DFT results

According to r2SCAN, Se substituting for As (next to 3 Ga and 1 In) in In3GaP2As2 in R3m (1 in 8) has a substitution energy of 0.30 eV.
According to PBEsol+D3(BJ), an oxygen atom occupying a fluorine lattice site (OF) in Ca3PbF8 (calcium lead fluoride) in #221 (1 out of 16) (remark: doubtful: it includes the strain energy of another functional's geometry) has a substitution energy of 3.54 eV.
According to LAK, a fluorine atom occupying an oxygen lattice site (FO) in NaO4I in #15 (1 out of 16) (remark: doubtful: it includes the strain energy of another functional's geometry) has a substitution energy of -1.36 eV.
According to PBE, a mercury atom occupying an aluminum lattice site (HgAl) in CsAlO2 (cesium aluminum oxide) in #141 (1-in-8 doping, with -1% equibiaxial strain parallel to (001)) (remark: doubtful: it includes the strain energy of another functional's geometry) has a substitution energy of 9.32 eV.
According to PBE, a mercury atom occupying an aluminum lattice site (HgAl) (site 2 of 3) in In2GaAl3N6 (indium gallium aluminum nitride) in #156 (1 out of 9) has a substitution energy of 6.01 eV.
At the r2SCAN level, an aluminum atom occupying a cobalt lattice site (AlCo) in CoPtSi4 (cobalt platinum silicide) in #166 (1 out of 4) shows a substitution energy of 3.44 eV.
According to PBE, an aluminum atom occupying a nickel lattice site (AlNi) (site 2 of 2) in RuCoNi2Si8 (ruthenium cobalt nickel silicide) in #10 (1 out of 4) has a substitution energy of 2.45 eV.
According to vdW-DF2, an indium atom occupying a tin lattice site (InSn) (site 2 of 2) in ordered Sn0.75Ge0.25O2 in #65 (1 out of 6) (remark: doubtful: it includes the strain energy of another functional's geometry) has a substitution energy of 1.19 eV.
According to PBE, an indium atom occupying a tin lattice site (InSn) in Ba2SnO4 (barium tin oxide) in #139 (1 out of 5) has a substitution energy of 2.20 eV.
According to PET-OMat-S (machine-learned potential), I substituting for Se (site 3 of 3) in Ti2Se3Te in P3m1 (1 in 12) (remark: doubtful: it includes the strain energy of another functional's geometry) has a substitution energy of 0.09 eV.
At the PET-OMat-S (machine-learned potential) level, Ga substituting for Ge (site 3 of 9) in SnGe3 in P3m1 (1 in 27) shows a substitution energy of 0.06 eV.
At the LDA level, an indium atom occupying a silicon lattice site (InSi) (next to 2 Ge and 2 Si) in ordered Si0.5Ge0.5 in #119 (1 out of 15) shows a substitution energy of 0.88 eV.
According to r2SCAN, a mercury atom occupying an aluminum lattice site (HgAl) in In2Ga3AlAs6 (indium gallium aluminum arsenide) in #156 (1 out of 4) has a substitution energy of 2.01 eV.
At the r2SCAN level, a nitrogen atom occupying an oxygen lattice site (NO) (site 3 of 4) in K6Si2O7 in #14 (1 out of 14) shows a substitution energy of 5.28 eV.
According to rev-vdW-DF2, an antimony atom occupying a selenium lattice site (SbSe) in TaWS3Se in #156 (1 out of 4) (remark: doubtful: it includes the strain energy of another functional's geometry) has a substitution energy of 2.30 eV.
According to LAK, Ru substituting for Ir in Ir2Zn11 in I-43m (1 in 4) (remark: doubtful: it includes the strain energy of another functional's geometry) has a substitution energy of 0.81 eV.
At the r2SCAN+rVV10 level, Mn substituting for Mo in NbMoN2 in P-6m2 (1 in 9) shows a substitution energy of -1.76 eV.
According to r2SCAN+rVV10, an antimony atom occupying a selenium lattice site (SbSe) in ordered MoSSe0.5Te0.5 in #156 (1 out of 4) (remark: doubtful: it includes the strain energy of another functional's geometry) has a substitution energy of 1.80 eV.
According to PET-OMat-S (machine-learned potential), an arsenic atom occupying a phosphorus lattice site (AsP) in TaNbMoP3 (tantalum niobium molybdenum phosphide) in #146 (1 out of 12) has a substitution energy of 0.87 eV.
According to SevenNet-0 (machine-learned potential), a bromine atom occupying a sulfur lattice site (BrS) (site 3 of 4) in ordered Zr0.5Ti0.5SeS in #156 (1 out of 12) (remark: doubtful: it includes the strain energy of another functional's geometry) has a substitution energy of -0.39 eV.
At the LDA level, Mn substituting for Fe in ScBi2FeO6 in R3 (1 in 4) (remark: not the ground state; doubtful: it includes the strain energy of another functional's geometry) shows a substitution energy of -1.01 eV.
At the PET-MAD-S 1.6 (machine-learned potential) level, Y substituting for Ti (site 1 of 2) in Ti2Ni2AlSb in R3m (1 in 8) shows a substitution energy of 0.25 eV.
At the PBE level, a vanadium atom occupying a zirconium lattice site (site 2 of 4) in Zr4PtPd3Si4 (zirconium platinum palladium silicide) in #6 (1 out of 8) shows a substitution energy of 1.85 eV.
At the vdW-DF-C09 level, an indium atom occupying a platinum lattice site (InPt) (site 2 of 3) in Pt3SSe5 in #156 (1 out of 12) (remark: doubtful: it includes the strain energy of another functional's geometry) shows a substitution energy of -0.49 eV.